{"formula": "zircon-type hafnium silicate", "case": "F(O)–Si(Hf), charge -1, C1 symmetry, atom: the defect's F, with 1 Si and 1 Hf as neighbours", "xc": "r2SCAN", "valence angle ∠(Si–F–Hf) [degrees]": 102}